Crystal & Symmetry & System & Method & Result \\
\hline
trigonal Ni$_{5}$O$_{15}$Sb$_{4}$ & P3c1 & - & HSE & ΔE$_{f}$ -1.4 eV/atom \\
cubic BiPb$_{31}$Te$_{32}$ & Pm-3m & - & r2SCAN+rVV10 & mean atomic volume 34 Å³/atom \\
rhombohedral Ir$_{5}$Si$_{3}$ & R-3m & - & MS2 & mean atomic volume 14 Å³/atom \\
orthorhombic C$_{2}$Si$_{3}$ & Pnna & - & r²SCAN & modulus of elasticity in shear 131 GPa; Young's modulus E 316 GPa \\
orthorhombic Ag$_{2}$GeRaS$_{4}$(100) surface & I222 & - & r2SCAN+rVV10 & surface energy 0.5 J m-2 \\
monoclinic BiLi$_{8}$O$_{12}$Pb$_{2}$Tl & P2 & - & G0W0 with spin-orbit coupling & calculated band-gap energy 2.2 eV \\
tetragonal Ni$_{13}$Ta$_{3}$Te$_{2}$Ti$_{2}$(001) surface & P-4m2 & - & the study of adsorption in BEEF-vdW (on RPBE's structures) & σ$_{BEEF}$-vdW(ΔE$_{ads}$(H)) 0.09 eV; σ$_{BEEF}$-vdW(ΔE$_{ads}$(S)) 0.16 eV; BEEF-vdW ensemble uncertainty in the adsorption energy difference between H and S 0.18 eV \\
monoclinic AsCaMg$_{2}$P & P2$_{1}$/c & - & HSE & calculated band-gap energy 2.0 eV \\
Ca4Rh7As6 & Im-3m & - & r²SCAN & ρ 7.61 g/cc; signed distance to the hull of all other phases (positive above) 9 meV atom⁻¹; E$_{coh}$ per atom 4.66 eV/atom; DOS at E$_{F}$ 0.38 per eV per atom \\
triclinic Cu$_{4}$Mo$_{5}$O$_{17}$ & P-1 & neutral vacancy on the oxygen sublattice (V$_{O}$), O-rich & r²SCAN & energy of formation 3.7 eV \\
tetragonal Cd$_{2}$Pt$_{5}$U & P4/mmm & - & r²SCAN & modulus of elasticity in shear 50 GPa; Young's modulus E 137 GPa \\
triclinic BCa$_{6}$H$_{3}$Mn$_{8}$Na$_{2}$O$_{45}$Si$_{15}$(110) surface & P1 & - & r2SCAN+U & surface energy 0.8 J m-2 \\
tetragonal B$_{2}$GaMn$_{5}$(001) surface & I4/mcm & - & r²SCAN & WF 4.3 eV \\
trigonal Ba$_{2}$Fe$_{13}$Y$_{8}$ & P-3m1 & - & r²SCAN & compression modulus 31 GPa \\
Zr5AsSe4 & I4/mmm & - & r2SCAN+rVV10 & ΔE$_{f}$ -1.3 eV/atom \\
orthorhombic GeS$_{24}$Sc$_{24}$Te$_{11}$ & Pmmm & - & LAK & calculated band-gap energy 0.3 eV \\